Sc2Ir6C in Fm-3m by DFT (r2SCAN) → cell volume per atom 14 Å³ per atom
DyZnAl in P63/mmc by DFT (r2SCAN) → cell volume per atom 20 Å³ per atom
Sc2TiO5 in Cmc21 by DFT (r2SCAN) → cell volume per atom 12 Å³ per atom
CoPd4 in I4/mmm by DFT (r2SCAN) → cell volume per atom 14 Å³ per atom